Computed values

amorphous InGaZnO4 of low density (5.24 g/cm³), Zn atom (neighbours O at 1.92, 1.92, 2.04 and 2.22 Å; nearest metal Zn at 2.95 Å), defect-free, quenched sample 2 by HSE06 ΔSCF on r2SCAN geometries (remark: not checked against measurements; a learned potential made the glass) -> Zn 2p core-level binding energy shift relative to the Zn average in the defect-free film 0.11 eV